Calculated properties

Within PBEsol, substitutional magnesium on the silver site in AgZn2GaO4 (space group I-42m, tetragonal) (substituted fraction x = 1/4) is found to have an energy of substitution of -4.2 eV.

N substituting for O (next to 4 Gd) in Gd2Ti2O7 (space group Fd-3m) (1 in 28) was studied in PBEsol, where its energy of substitution equals 5.6 eV.